Li3PSSe3 (space group #8) was studied in GGA-PBEsol, where its formation energy equals -0.80 eV/atom.
Measurements on NbNi (phase not stated) find a formation enthalpy of -45.2 kJ/mol, or -0.234 eV/atom. NbNi (space group #123) was studied in HSE, where its formation energy equals -0.07 eV/atom.
Within PET-MAD-S 1.6 (machine-learned potential), FrK3Br4 (space group #65) is found to have a formation energy of -2.04 eV/atom.
Within OFR2, Ti6ZnSi (space group #187) (remark: doubtful: it includes the strain energy of another functional's geometry) is found to have a formation energy of -0.30 eV/atom.